Simulation summary

When an isolated pair of neutral He and Ga atoms (lowest electronic state found, classical scattering by the repulsive part of the potential, He striking Ga at rest, by laboratory energy) is calculated with scalar-relativistic r2SCAN (remark: not checked against measurements), the nuclear stopping cross section (at 106 eV) is 14.2 eV Å², the nuclear stopping cross section (at 317 eV) is 19.8 eV Å², the nuclear stopping cross section (at 1057 eV) is 25.4 eV Å² and the nuclear stopping cross section (at 3172 eV) is 27.7 eV Å².
When an isolated pair of neutral Cl and Lu atoms (lowest electronic state found, classical scattering by the repulsive part of the potential, Lu striking Cl at rest, by laboratory energy) is calculated with scalar-relativistic r2SCAN (remark: not checked against measurements), the nuclear stopping cross section (at 594 eV) is 684 eV Å², the nuclear stopping cross section (at 1781 eV) is 1260 eV Å², the nuclear stopping cross section (at 5936 eV) is 2210 eV Å² and the nuclear stopping cross section (at 17807 eV) is 3430 eV Å².
We ran scalar-relativistic r2SCAN on a two-atom system of uncharged Ti and In in free space (lab energies for Ti on stationary In, classical scattering off the repulsive wall of the lowest electronic state found) (remark: not checked against measurements) and found that its nuclear stopping cross section (at 142 eV) is 263 eV Å², its nuclear stopping cross section (at 425 eV) is 471 eV Å², its nuclear stopping cross section (at 1417 eV) is 831 eV Å² and its nuclear stopping cross section (at 4251 eV) is 1280 eV Å².
We ran scalar-relativistic r2SCAN on a two-atom system of uncharged Sc and Co in free space (lab energies for Co on stationary Sc, classical scattering off the repulsive wall of the lowest electronic state found) (remark: not checked against measurements) and found that its nuclear stopping cross section (at 231 eV) is 323 eV Å², its nuclear stopping cross section (at 693 eV) is 608 eV Å², its nuclear stopping cross section (at 2311 eV) is 1120 eV Å² and its nuclear stopping cross section (at 6933 eV) is 1690 eV Å².
When a two-atom system of uncharged C and Zr in free space (lab energies for C on stationary Zr, classical scattering off the repulsive wall of the lowest electronic state found) is calculated with scalar-relativistic r2SCAN (remark: not checked against measurements), the nuclear stopping cross section (at 113 eV) is 57.1 eV Å², the nuclear stopping cross section (at 339 eV) is 101 eV Å², the nuclear stopping cross section (at 1132 eV) is 155 eV Å² and the nuclear stopping cross section (at 3395 eV) is 202 eV Å².
When a two-atom system of uncharged Ag and Au in free space (lab energies for Ag on stationary Au, classical scattering off the repulsive wall of the lowest electronic state found) is calculated with scalar-relativistic r2SCAN (remark: not checked against measurements), the nuclear stopping cross section (at 155 eV) is 395 eV Å², the nuclear stopping cross section (at 464 eV) is 777 eV Å², the nuclear stopping cross section (at 1548 eV) is 1490 eV Å² and the nuclear stopping cross section (at 4643 eV) is 2530 eV Å².
We ran scalar-relativistic r2SCAN on an isolated pair of neutral Ir and Tl atoms (lowest electronic state found, classical scattering by the repulsive part of the potential, Tl striking Ir at rest, by laboratory energy) (remark: not checked against measurements) and found that its nuclear stopping cross section (at 206 eV) is 612 eV Å², its nuclear stopping cross section (at 619 eV) is 1230 eV Å², its nuclear stopping cross section (at 2063 eV) is 2410 eV Å² and its nuclear stopping cross section (at 6190 eV) is 4210 eV Å².
When a two-atom system of uncharged Co and Y in free space (lab energies for Y on stationary Co, classical scattering off the repulsive wall of the lowest electronic state found) is calculated with scalar-relativistic r2SCAN (remark: not checked against measurements), the nuclear stopping cross section (at 251 eV) is 429 eV Å², the nuclear stopping cross section (at 753 eV) is 840 eV Å², the nuclear stopping cross section (at 2509 eV) is 1620 eV Å² and the nuclear stopping cross section (at 7526 eV) is 2530 eV Å².
When an isolated pair of neutral Rh and Tl atoms (lowest electronic state found, classical scattering by the repulsive part of the potential, Rh striking Tl at rest, by laboratory energy) is calculated with scalar-relativistic r2SCAN (remark: not checked against measurements), the nuclear stopping cross section (at 150 eV) is 377 eV Å², the nuclear stopping cross section (at 451 eV) is 739 eV Å², the nuclear stopping cross section (at 1504 eV) is 1420 eV Å² and the nuclear stopping cross section (at 4511 eV) is 2400 eV Å².
We ran scalar-relativistic r2SCAN on a two-atom system of uncharged B and Cl in free space (lab energies for B on stationary Cl, classical scattering off the repulsive wall of the lowest electronic state found) (remark: not checked against measurements) and found that its nuclear stopping cross section (at 130 eV) is 91.8 eV Å², its nuclear stopping cross section (at 391 eV) is 134 eV Å², its nuclear stopping cross section (at 1305 eV) is 177 eV Å² and its nuclear stopping cross section (at 3915 eV) is 192 eV Å².
When a two-atom system of uncharged Li and Ge in free space (lab energies for Ge on stationary Li, classical scattering off the repulsive wall of the lowest electronic state found) is calculated with scalar-relativistic r2SCAN (remark: not checked against measurements), the nuclear stopping cross section (at 1147 eV) is 305 eV Å², the nuclear stopping cross section (at 3440 eV) is 466 eV Å², the nuclear stopping cross section (at 11465 eV) is 611 eV Å² and the nuclear stopping cross section (at 34396 eV) is 697 eV Å².
When a two-atom system of uncharged Ag and Os in free space (lab energies for Ag on stationary Os, classical scattering off the repulsive wall of the lowest electronic state found) is calculated with scalar-relativistic r2SCAN (remark: not checked against measurements), the nuclear stopping cross section (at 157 eV) is 376 eV Å², the nuclear stopping cross section (at 470 eV) is 743 eV Å², the nuclear stopping cross section (at 1567 eV) is 1470 eV Å² and the nuclear stopping cross section (at 4701 eV) is 2500 eV Å².
We ran scalar-relativistic r2SCAN on a two-atom system of uncharged Cu and Nb in free space (lab energies for Cu on stationary Nb, classical scattering off the repulsive wall of the lowest electronic state found) (remark: not checked against measurements) and found that its nuclear stopping cross section (at 168 eV) is 312 eV Å², its nuclear stopping cross section (at 505 eV) is 593 eV Å², its nuclear stopping cross section (at 1684 eV) is 1120 eV Å² and its nuclear stopping cross section (at 5052 eV) is 1810 eV Å².
When an isolated pair of neutral P and Ga atoms (lowest electronic state found, classical scattering by the repulsive part of the potential, Ga striking P at rest, by laboratory energy) is calculated with scalar-relativistic r2SCAN (remark: not checked against measurements), the nuclear stopping cross section (at 325 eV) is 428 eV Å², the nuclear stopping cross section (at 975 eV) is 758 eV Å², the nuclear stopping cross section (at 3251 eV) is 1320 eV Å² and the nuclear stopping cross section (at 9753 eV) is 1850 eV Å².
We ran scalar-relativistic r2SCAN on a two-atom system of uncharged Al and Pt in free space (lab energies for Al on stationary Pt, classical scattering off the repulsive wall of the lowest electronic state found) (remark: not checked against measurements) and found that its nuclear stopping cross section (at 114 eV) is 94.0 eV Å², its nuclear stopping cross section (at 341 eV) is 176 eV Å², its nuclear stopping cross section (at 1138 eV) is 306 eV Å² and its nuclear stopping cross section (at 3415 eV) is 464 eV Å².
We ran scalar-relativistic r2SCAN on a two-atom system of uncharged Mn and Hf in free space (lab energies for Mn on stationary Hf, classical scattering off the repulsive wall of the lowest electronic state found) (remark: not checked against measurements) and found that its nuclear stopping cross section (at 131 eV) is 178 eV Å², its nuclear stopping cross section (at 392 eV) is 356 eV Å², its nuclear stopping cross section (at 1308 eV) is 701 eV Å² and its nuclear stopping cross section (at 3923 eV) is 1160 eV Å².